DFT results

HP-Bi2O3 (P31c), (11-20) surface
functional: r2SCAN+rVV10
surface energy: 0.70 J/m^2

(11-20)-oriented Sc6FeAs2 surface (#189)
functional: r²SCAN
surface energy: 1.11 J/m^2

(11-20)-oriented Pt2TlBi surface (#187)
functional: r2SCAN+rVV10
surface energy: 1.04 J/m^2

L12 FePd3 (Pm-3m), (221) surface
functional: r²SCAN
surface energy: 1.80 J/m^2

(001)-oriented ZnGaAlO4 surface (#74)
functional: r2SCAN+rVV10
surface energy: 1.67 J/m^2

NaAu4F5 (I4/m), (211) surface
functional: r2SCAN+rVV10
remark: perhaps lowered by a distortion
surface energy: 0.29 J/m^2

(120)-oriented orthorhombic Cu2MnGeS4 surface
functional: r²SCAN
surface energy: 0.34 J/m^2

V3Te2 (I4/mmm), (001) surface
functional: r²SCAN
surface energy: 0.07 J/m^2

HfZr4C4 (I4/m), (310) surface
functional: r²SCAN
surface energy: 1.90 J/m^2

(11-2)-oriented Ba2Sr(BO3)2 surface (#12)
functional: r²SCAN
surface energy: 0.45 J/m^2

Cu2ZnSiTe4 (I-4), (110) surface
functional: r2SCAN+rVV10
surface energy: 0.56 J/m^2

Bi2(SeO3)2(SeO4) (#15), (30-1) surface
functional: r2SCAN+rVV10
surface energy: 0.49 J/m^2

(310)-oriented orthorhombic silicon disulfide surface (#72)
functional: r²SCAN
surface energy: 0.03 J/m^2

(110)-oriented Sc4PdZn3 surface (#123)
functional: r²SCAN
surface energy: 1.41 J/m^2

Ta2Co21B6 (Fm-3m), (110) surface
functional: r²SCAN
surface energy: 2.90 J/m^2

(001)-oriented ordered CdTe0.2S0.8 surface (#119)
functional: r2SCAN+rVV10
surface energy: 0.58 J/m^2